r2SCAN+rVV10 predicts that a ferroelectric o-phase (Pca21) Hf0.5Zr0.5O2 (001) layer between two grounded V (111) contacts (8 cation planes thick, ordered alloy, bcc V strained to fit the film, abrupt single-domain model, polarization counted from cubic fluorite, at the interface that the polarization points toward) (remark: not checked against measurements; an electrode reconstructed; the film reconstructed here) has a number of contacts per unit area between film Zr and electrode V atoms of 21.5 per nm², a shortest Zr(film)–V(electrode) distance of 2.94 Å and a mean contact distance between the film's zirconium and the electrode's vanadium atoms of 3.30 Å.